Formula, Symmetry, Theory, Reflectance at a wavelength of 450 nm [%], Reflectance at a wavelength of 550 nm [%], Reflectance at a wavelength of 633 nm [%], Reflectance at a wavelength of 650 nm [%]
SrCa₂SiO, "P4/mmm, tetragonal", DFT-r2SCAN, 36, 33, 33, 33